DFT results

When the etch step *Hf + *OH + HF(g) + NH3(g) → *Hf-F + H2O(g) + NH3(g) (HF turning OH into H2O, with NH3 as the proton's relay) on OH-covered amorphous HfO2 (6.7 nm⁻²) (1.19 nm² cell) is calculated with r²SCAN+rVV10 (remark: not checked against measurements; a higher saddle may lie on the way; one patch of a glass that a learned potential made; the product is barely a minimum; the saddle covers only a later part of the step; the saddle covers only part of the step), the reverse barrier (from the adsorbed products) is 0.00 eV.
We ran optB86b-vdW on r²SCAN geometries on Cd migration by the interstitial mechanism in MoSi2 [I4/mmm] (remark: not checked against measurements; a lower, disordered structure isn't counted) and found that its migration barrier (within the (001) plane) is 1.06 eV and its upper bound on the migration barrier (in all three dimensions) is 3.21 eV.
We ran r²SCAN+rVV10 on the short-circuited TaN(111)/Pca2_1-Hf0.5Zr0.5O2(001)/TaN(111) heterostructure with each electrode terminated by its Ta plane (8 cation planes thick, ordered alloy, rock-salt TaN strained to fit the film, abrupt single-domain model, polarization counted from cubic fluorite, with 1 O removed for each outermost cation at its top interface, polarized away from the top interface, planes counted from the interface that the polarization points away from) (remark: not checked against measurements) and found that its density of states at the Fermi level in cation plane 1 is 0.25 per eV per cation, its density of states at the Fermi level in cation plane 2 is 0.011 per eV per cation, its density of states at the Fermi level in cation plane 3 is 0.00083 per eV per cation, its density of states at the Fermi level in cation plane 4 is 6.2e-05 per eV per cation, its density of states at the Fermi level in cation plane 5 is 5.1e-05 per eV per cation and its density of states at the Fermi level in cation plane 6 is 0.00069 per eV per cation.
We ran r²SCAN+rVV10 on a single Ti adatom at an A step (with a square microfacet) of Ag(111) (remark: this method missed its lab check on barriers; the adatom is metastable, as it's lower once it enters or rearranges the surface) and found that its hopping barrier on the upper terrace is 0.007 eV, its hopping barrier along the step's foot is 0.239 eV, its barrier for descending the step by a hop, from its upper edge is 0.621 eV, its Ehrlich-Schwoebel barrier by a hop (descent saddle less terrace saddle) is 0.614 eV, its barrier for descending the step by exchange, from its upper edge is 0.194 eV and its Ehrlich-Schwoebel barrier by exchange (descent saddle less terrace saddle) is 0.187 eV.
We ran transition-state theory on HSE06-D3(BJ)//r²SCAN+rVV10 on the reaction In(CH3)2* → InCH3* + CH3* (decomposition of an adsorbed fragment; the group's CH3 moves to a surface In atom that is bonded to its site, and its In atom bonds to a surface In atom that is bonded to its site) at two bonded surface atoms (In-CH3 and P-In(CH3)2) on InP (110) surface, otherwise clean (1.47 nm² cell) (remark: r2SCAN+rVV10 missed its lab check on barriers; the surface rearranged as it relaxed) and found that its log10 of the rate constant of crossing the barrier in s⁻¹ (from the start of the path, 400 °C) is 8.4, its log10 of the rate constant of crossing the barrier in s⁻¹ (from the start of the path, 550 °C) is 9.3 and its log10 of the rate constant of crossing the barrier in s⁻¹ (from the start of the path, 700 °C) is 9.8.
We ran PBE0-D3(BJ)//ωB97X-D3(BJ) on the homogeneous gas-phase protolytic reaction between Al(NH2)Cl2 and NH3 producing Al(NH2)2Cl and HCl and found that its reaction enthalpy at 298 K is 67.6 kJ/mol.
We ran r²SCAN + T-matrix and Boltzmann transport on a zinc interstitial in zinc-blende InAs (charge +2, no free-carrier scattering, 1e20 defects/cm³, 300 K, relaxation-time approximation) (remark: this method missed its lab check on dopants that give free carriers; the defect's scattering is probably a little low; the host's gap nearly or wholly closes in this functional) and found that its phonon frequency (below which 50% of the heat is carried) is 0.91 THz and its phonon mean free path (below which 50% of the heat is carried) is 420 nm.
When the etch step ClF3(g) → ClF2 (on 1 Si) + F (on 1 Si) (ClF3 breaking its Cl-F bond) on clean Si(111) (2×2) surface with adatoms and rest atoms (1.54 nm² cell) is calculated with rev-vdW-DF2//r²SCAN+rVV10 (remark: not checked against measurements), the reaction energy (from the separated reactants to the product) is -6.41 eV.
When an In atom (in C2H6In; bonded to 2 C, and to 2 O of the surface) of the adsorbed product of the step O-H* + InMe3 → O-InMe2* + CH4 on hydroxylated m-ZrO2(-111) termination (per nm²: 2.3 terminal OH, 2.3 μ-OH, 2.3 H2O) (coverage 0.75 per nm²) is calculated with HSE06 ΔSCF on r²SCAN+rVV10 geometries (remark: not checked against measurements; the product may have lower forms), the core-level In 3d5/2 binding-energy shift (relative to In bonded to 3 C in gaseous InMe3) is -1.03 eV.
When a nitrogen interstitial in bixbyite In2O3 [Ia-3] (net spin 1 μB at charge +4 and 0 μB at charge +3, in a metastable form at charge +3) is calculated with HISS (remark: the same atoms are lower as another defect; such values missed their lab check), the vertical emission energy if radiative (electron capture at charge +4) is 0.62 eV.
When an In atom (bonded to 5 O; 2.62 Å from the defect) at interstitial H (charge -1; as a hydroxyl; nearest metals In at 2.6 Å, Ga at 2.7 Å, In at 2.8 Å, Ga at 2.8 Å and In at 2.8 Å) in amorphous oxide with a metal composition of In:Ga:Zn = 2:2:1 is calculated with DFT (r2SCAN) (remark: such values missed their lab check, which had only other elements; a learned potential made the glass; metals trap two of the electrons, and in HSE06 such forms are almost never as stable as charge +1; includes a lasting rearrangement of the glass), the quadrupole coupling C_Q of ¹¹⁵In is -298 MHz and the field-gradient asymmetry η is 0.66.
We ran ωB97X-V on the transition state of the gas-phase reaction MoO2(acac)2 + cyclo[NHSiH2NHSiH2] → MoO2(cyclo[NSiH2NHSiH2])(acac) + Hacac (singlet path; second reactant: a molecular model of a silazane ring of two Si; surface modeled: silicon nitride; Hacac: acetylacetone (enol), acac: acetylacetonate) and found that its magnitude of the imaginary frequency is 1014 cm-1 and its total Hirshfeld charge on the first reactant's atoms is 0.01 e.
When the aqueous cleavage of the Si-O bond of Si(OH)3-OC(O)CH3 (a cluster model of deposited SiO2) by F⁻ (3 further explicit waters, etchant at 1 mol/L, associative path) is calculated with ωB97M-V/C-PCM//B3LYP-D4 (remark: this method missed its lab check), the Gibbs energy of the reactant complex relative to the separated reactants (25 °C) is -0.7 kJ/mol, the Gibbs energy of the first transition state relative to the separated reactants (Si-F forms, 25 °C) is 23.5 kJ/mol, the Gibbs energy of the intermediate relative to the separated reactants (adduct, 25 °C) is -13.2 kJ/mol, the Gibbs energy of the second transition state relative to the separated reactants (Si-O breaks, 25 °C) is -9.0 kJ/mol and the Gibbs energy of the product complex relative to the separated reactants (25 °C) is -29.1 kJ/mol.
We ran DFT (r2SCAN) on S-substituted 3C-SiC (F-43m, 1.56% of the Si sublattice, dopant concentration 7.6×10²⁰ cm⁻³) (periodic array of neutral dopants, at the undoped r2SCAN lattice, site symmetry -43m) (remark: not checked against measurements; another form is close in energy, and other methods may prefer it) and found that its change from spin-orbit coupling in the Fermi level's depth in the band (undoped host with as many electrons in rigid bands) is 0.000 eV.
When a single Al adatom at a B-type step on Al(111) with 50% Cu in the edge row, at every other site is calculated with r²SCAN+rVV10 (remark: the added element's arrangement is assumed), the distance to the nearest Cu atom (at the step's foot) is 2.53 Å and the magnitude of its Hirshfeld spin moment (at the step's foot) is 0.00 μB.
When a ferroelectric Pca2_1 Hf0.5Zr0.5O2(111) film sandwiched between Ru(0001) electrodes under short-circuit conditions (6 cation planes thick, ordered alloy, hcp Ru strained to fit the film, abrupt single-domain model, polarization counted from cubic fluorite, with Sc in place of all the outermost cations and 1/2 O removed for each outermost cation at its top interface) is calculated with r²SCAN+rVV10 (remark: not checked against measurements), the difference between the polarities in the two interfaces' mean electron barrier (polarized up minus down) is -0.12 eV, the energy difference between the polarities (polarized up minus down) is -0.13 J/m² and the voltage on the top electrode that makes both polarities equally stable (to first order) is 0.19 V.
We ran ωB97M-V/C-PCM//B3LYP-D4 on acid hydrolysis of the Ge–O bond in the GeO2 cluster model Ge(OGeH3)2(OH)-OGeH3 by aqueous H3O⁺ (3 further explicit waters, etchant at 1 mol/L, associative path) (remark: this method missed its lab check; probably too high, as the hydronium must stay beside the bond) and found that its Gibbs energy barrier at 25 °C (largest rise from the reactants or any minimum reached first) is 47.9 kJ/mol and its log10 of the Eyring rate per bond in s⁻¹ (25 °C, 1 mol/L of etchant) is 4.4.
When SiH3SiHSiH3 on Co/Si-terminated CoSi(100) + 3.2 Me-amd/nm² precoverage (1.56 nm² cell, Me-amd: N,N'-dimethylacetamidinate) is calculated with optB88-vdW//rev-vdW-DF2 (remark: the same calculation in rev-vdW-DF2 missed its lab check on clean surfaces; the layer has a lower arrangement that the search missed), the formation energy (against SiH4(g) and H2(g)) is 0.26 eV.
When a pair made of the phosphorus vacancy and a cadmium substitutional on gallium in zinc-blende GaP [F-43m] (charge +1, spin 1/2, about Cs symmetry, nucleus: Ga with 3 P at 2.32 Å, with the most spin, mean of 2 alike) is calculated with hybrid DFT (HSE06) (remark: this charge is never the stable one), the net spin on the atom (in its Voronoi cell) is 0.194 electrons, the net s spin on the atom (in its PAW sphere) is 0.007 electrons, the net p spin on the atom (in its PAW sphere) is 0.082 electrons and the net d spin on the atom (in its PAW sphere) is 0.002 electrons.
We ran transition-state theory on r²SCAN+rVV10 on the reaction Sn-O-H* + AlMe3 → Sn-O-AlMe2* + CH4 (next cycle's ligand exchange; following O-H* + SnCl4 → O-SnCl3* + HCl and then O-SnCl3* + H2O → O-SnCl2(OH)* + HCl and then O-SnCl2(OH)* + H2O → O-SnCl(OH)2* + HCl and then O-SnCl(OH)2* + H2O → O-Sn(OH)3* + HCl; the grafted Sn is bonded to one O and one OH of the surface) on (101)-oriented alpha-cristobalite SiO2 with a silanol number of 4.9 OH/nm2 (all single silanols) (1.63 nm² cell) (remark: this method missed its lab check on barriers; the starting surface has a lower form) and found that its log10 of the rate constant of crossing the barrier in s⁻¹ (from the adsorbed state, 100 °C) is 5.9, its log10 of the rate constant of crossing the barrier in s⁻¹ (from the adsorbed state, 200 °C) is 7.3, its log10 of the rate constant of crossing the barrier in s⁻¹ (from the adsorbed state, 300 °C) is 8.1 and its log10 of the rate constant of crossing the barrier in s⁻¹ (from the adsorbed state, 400 °C) is 8.8.
We ran DFT (PBEsol) on boundary diffusion of Co in fcc Ir along the Σ11 (113)[1-10] symmetric tilt boundary (remark: the same calculation in r2SCAN missed its lab check) and found that its energy of the substitutional Co above the most stable state of Co there is 0.00 eV and its energy of the pair of substitutional Co and a vacancy on Ir sites above the most stable state of Co there is 1.67 eV.
When the reaction CH2CHCH* → CH2CCH* + H* on Rh(100) is calculated with r²SCAN+rVV10//rev-vdW-DF2 (remark: not checked against measurements), the reaction energy (each species adsorbed separately) is -0.38 eV.
We ran transition-state theory on r²SCAN+rVV10 with PBEsol's prefactor on a single Sn adatom at an A step (with a square microfacet) of Ru(0001) (remark: this method missed its lab check on barriers; the slab's magnetism may be an artefact) and found that its rate per path of hopping on the terrace (25 °C) is 5.9e+09 s⁻¹, its rate per path of hopping on the terrace (100 °C) is 1.8e+10 s⁻¹ and its rate per path of hopping on the terrace (250 °C) is 6.3e+10 s⁻¹.
We ran PBEsol on HSE06 geometries on a pair made of a boron substitutional on silicon and a boron substitutional on silicon in 3C-SiC (3C polytype, charge -1, spin 1/2, about Cs symmetry, nucleus: C with 4 Si at 1.88 to 1.90 Å, 2.96 Å from the atom with the most spin, mean of 2 alike) and found that its isotropic ¹³C hyperfine coupling a is 11.8 MHz, its axial ¹³C hyperfine coupling b (A∥ = a + 2b) is 4.15 MHz and its net spin on the atom (in its Voronoi cell) is 0.039 electrons.
We ran rev-vdW-DF2 on the surface reaction HCOOH_ads → CHOH_ads + O_ads on Mo(321) with 6.3 × 10¹⁴ cm⁻² of preadsorbed Br (1.11 nm² cell) (remark: this method missed its lab check on clean surfaces' barriers) and found that its activation barrier from the adsorbed reactant is 0.36 eV, its reverse activation barrier from the separately adsorbed products is 1.60 eV and its energy of the transition state less that on the clean surface, both relative to the gas is 0.82 eV.
When a surface Ti atom (bonded to 8 Si, and to Br of the adsorbate; 0.1 Å above the adsorbate-free surface's top heavy atom; one of 2 alike) beside reacted SiBr4 (split into Br2Si (on Si and Ti) and 2 × Br (on Ti)) on clean C54-TiSi2(001) slab (coverage 0.64 per nm²) is calculated with r²SCAN ΔSCF on r²SCAN+rVV10 geometries (remark: its lab check passed, but had no case like this; the thin slab distorts; the surface is metastable, as it has a lower form; other products may be lower), the core-level Ti 2p3/2 binding-energy shift (relative to the substrate's own line) is 0.79 eV, the initial-state part of the Ti 2p3/2 shift (relative to the substrate's own line) is 1.04 eV and the final-state (screening) part of the Ti 2p3/2 shift (relative to the substrate's own line) is -0.25 eV.
We ran hybrid DFT (HSE06) on a sodium substitutional on gallium in zinc-blende GaAs (charge -1, spin 1/2, about C3v symmetry, nucleus: As with 3 Ga at 2.40 to 2.41 Å and 1 Na at 2.65 Å, 4.55 Å from the atom with the most spin, mean of 3 alike) (remark: the isotropic part lacks core polarization; in a test radical the isotropic part was over 25% off the all-electron value) and found that its isotropic ⁷⁵As hyperfine coupling a is 8.65 MHz and its axial ⁷⁵As hyperfine coupling b (A∥ = a + 2b) is 5.58 MHz.
We ran HSE06 on r²SCAN+rVV10 geometries on magnesium- and germanium-codoped wurtzite GaN, with 25% and 25% of cation sites occupied, respectively (stress-free, one quasi-random Ga24Mg12Ge12N48 cell, uniform polarization reversal through the layered hexagonal structure) (remark: not checked against measurements) and found that its switching barrier is 385.9 meV per formula unit.
We ran r²SCAN-D4/SMD//B3LYP-D4 on the aqueous cleavage of the Si-O bond of Si(OSi(OH)3)F2-OSi(OH)3 (a cluster model of SiO2) by water (helped by H3PO4) (3 further explicit waters, etchant at 1 mol/L, associative path) (remark: this method missed its lab check) and found that its Gibbs energy of the fourth transition state relative to the separated reactants (Si-O breaks, 25 °C) is 33.1 kJ/mol and its Gibbs energy of the product complex relative to the separated reactants (25 °C) is 9.0 kJ/mol.
We ran RPBE + harmonic transition-state theory on rescaled r²SCAN geometries and vibrations on phosphorus diffusing interstitially in cubic CoSi2 [Fm-3m] (at rest P takes a site of Co and pushes that atom out) (remark: not checked against measurements; most of the impurity would be trapped at vacancies, so a measured diffusivity would be lower; reaching this path from the most stable site may cost more) and found that its log10 of the diffusivity in m²/s (100 °C) is -40.2, its log10 of the diffusivity in m²/s (400 °C) is -25.2, its log10 of the diffusivity in m²/s (800 °C) is -18.3, its activation energy of diffusion (Arrhenius slope at 400 °C) is 2.50 eV and its log10 of the diffusion prefactor D0 in m²/s (400 °C) is -6.5.
We ran r²SCAN+rVV10 on the band of the torsion of CH3 bonded to N (mixed with the skeletal bend at Ga bonded to four N; motion of the slab's own bonds; one mode per cell) at the reacting site after the step SiMe3(NMe2) → SiMe3* + NMe2* on bare (10-10) surface of GaN (1.0 nm² cell) (remark: the product may have lower forms; less sure, as it couples to atoms that were held) and found that its share of the named motion in the band is 44 %.
We ran PBEsol on r²SCAN geometries on a hafnium substitutional on silicon in orthorhombic TiSi [Pnma] (rich limits set by the pure elements or spontaneous vacancies, ignoring other compounds) (remark: not checked against measurements) and found that its solution energy (Ti-rich, Hf from bulk Hf) is 2.12 eV and its solution energy (Si-rich, Hf from bulk Hf) is 3.83 eV.